Computed values

When thiophene adsorbed on bare monoclinic WO3(001) (coverage 0.92 per nm², intact) is calculated with r²SCAN+rVV10, the d_min(S_ads-W_surf) is 3.02 Å and the maximum adsorption-induced S–C bond length change is 0.014 Å. When atomic S adsorbed on bare W(110) (coverage 0.88 per nm²) is calculated with vdW-DF2, the d_min(S_ads-W_surf) is 2.46 Å.